{"formula": "MgTiRh", "sg": "P4/nmm", "xc": "r2SCAN", "N(EF) [per eV per atom]": 0.50}